When EuClF (P4/nmm) is calculated with HSE06 hybrid DFT, the band gap by HSE06 is 3.01 eV. We ran DFT (PBE) on CsTaF<sub>6</sub> (R-3m) and found that its calculated band gap is 6.35 eV.